| crystal | case | method | remark | surface concentration of water [H2O per nm²] |
|---|---|---|---|---|
| (-201) surface of β (C2/m) Ga2O3 | with water at a chemical potential of -1.5 eV from a free molecule's energy at 0 K, lowest termination found | r2SCAN+rVV10 | not checked against measurements | 4.5 |
| (0001) surface of wurtzite (P63mc) ZnO | with water at a chemical potential of -1.5 eV from a free molecule's energy at 0 K, lowest termination found, mean of both sides, with OH⁻ added on the polarization's positive face and H⁺ added on its negative one | r2SCAN+rVV10 | not checked against measurements | 2.8 |